reaction SiH2I2* → SiHI2* + H* on Si-terminated NbSi2(10-12) precovered with 7.8 CH3O per nm², in-plane cell area 1.53 nm²
functional: harmonic transition-state theory on rev-vdW-DF2
remark: this method missed its lab check on clean surfaces' barriers; the surface itself rearranges; includes a transfer of charge that depends on the cell, and is probably overstated; the barrier may be too high, as the path starts above the reactants' lowest state; the layer rearranges into a higher form than its reference, and a lower one may exist; the barrier may be too low, as DFT didn't follow the whole path
common logarithm of the rate constant of the back reaction in s⁻¹ per site, at 300 °C and unit coverages: 3.7

transformation of surface-bound Ta(NH3)F5 into surface-bound Ta(NH2)(HF)F4 on the nitrogen-terminated (10-11) face of epsilon-TaN
functional: harmonic transition-state theory on RPBE//rev-vdW-DF2
remark: the barrier may be far too high, as the path may not begin at the reactant's lowest pose; only an estimate, as no saddle converged
log10(k_−1/s⁻¹), reverse step, T = 300 °C: -0.3

elementary step N2O* → NO* + N* on CO-covered Mo(110) with 10.7 preadsorbed CO per nm², in-plane cell area 1.12 nm²
functional: harmonic transition-state theory on optB88-vdW//rev-vdW-DF2
remark: the same calculation in rev-vdW-DF2 missed its lab check on clean surfaces' barriers; the barrier may be too high, as the path starts above the reactants' lowest state
common logarithm of the rate constant of the back reaction in s⁻¹ per site, at 300 °C and unit coverages: -3.7

elementary step Al(CH3)2Cl* → Al(CH3)2* + Cl* on NiAl(110) (Al/Ni termination, CH3 precoverage 7.5 nm⁻²), in-plane cell area 0.94 nm²
functional: harmonic transition-state theory on r²SCAN+rVV10//rev-vdW-DF2
remark: the same calculation in rev-vdW-DF2 missed its lab check on clean surfaces' barriers; the layer rearranges into a higher form than its reference, and a lower one may exist; an adsorbed state may be short-lived; the layer has a lower arrangement that the search missed; the barrier may be far too high, as the path may not begin at the reactant's lowest pose
common logarithm of the rate constant of the back reaction in s⁻¹ per site, at 300 °C and unit coverages: 3.9

Ru(C6H6)(chd)* to Ru(cyclo[CCHCHCHCHCH])(chd)* + H* conversion on the (0001) surface of ruthenium precovered with 3.8 CO per nm², 1.59 nm² cell, chd: 1,3-cyclohexadiene
functional: harmonic transition-state theory on optB88-vdW//rev-vdW-DF2
remark: the same calculation in rev-vdW-DF2 missed its lab check on clean surfaces' barriers; an adsorbate's ring lies on the surface, and has nearly left its metal
common logarithm of the rate constant of the back reaction in s⁻¹ per site, at 300 °C and unit coverages: -13.8

decomposition of Al(CH3)2Cl* to Al(CH3)2* + Cl* on the Al/Co termination of CoAl(110) in the presence of preadsorbed aluminum (14.3 atoms/nm²), in-plane cell area 0.91 nm²
functional: harmonic transition-state theory on optB88-vdW//rev-vdW-DF2
remark: the same calculation in rev-vdW-DF2 missed its lab check on clean surfaces' barriers; an adsorbed state may be short-lived; further bonds break past the saddle
common logarithm of the rate constant of the back reaction in s⁻¹ per site, at 300 °C and unit coverages: 11.0

reaction Ir(CH2CHCHCH2)(Cp)* + O* → Ir(cyclo[CCHCHCHCH])(CH2CHCHCH2)* + OH* on Ir(211)
functional: harmonic transition-state theory on optB88-vdW//rev-vdW-DF2
remark: the same calculation in rev-vdW-DF2 missed its lab check on barriers; an adsorbate's ring lies on the surface, and has nearly left its metal; the barrier may be far too high, as the path may not begin at the reactant's lowest pose
common logarithm of the rate constant of the back reaction in s⁻¹ per site, at 300 °C and unit coverages: -11.2

reaction NH3(a) + Br(a) → NH2(a) + HBr(a) on Sc/Si-terminated (010) ScSi (axis setting c < a < b)
functional: harmonic transition-state theory on optB88-vdW//rev-vdW-DF2
remark: the same calculation in rev-vdW-DF2 missed its lab check on barriers
common logarithm of the rate constant of the back reaction in s⁻¹ per site, at 300 °C and unit coverages: 7.4